Computed values

- delafossite YCuO₂ in R3̄m, No. 166, neutral copper vacancy defect, at the Cu-rich extreme: DFT (r2SCAN) formation energy before relaxation 2.22 eV, total magnetic moment change ΔM 1 μ_B
- BaAg₂Sn₂ intermetallic in I4/mmm, No. 139, neutral tin vacancy defect, at the Sn-rich extreme: DFT (r2SCAN) formation energy before relaxation 1.74 eV, total magnetic moment change ΔM 0.0 μ_B